formula  space group  system  theory  remark  formation energy [eV]
AlMoTi₂  P4/mmm  neutral Ti vacancy defect, supercell size: 32 atoms, reference: pure elements  MS-B86bl  doubtful: it includes the strain energy of another functional's geometry  3.54
ScNiZn3  Pm-3m  neutral Zn interstitial, 30-atom cell, from the pure elements  HSE06  doubtful: it includes the strain energy of another functional's geometry  1.00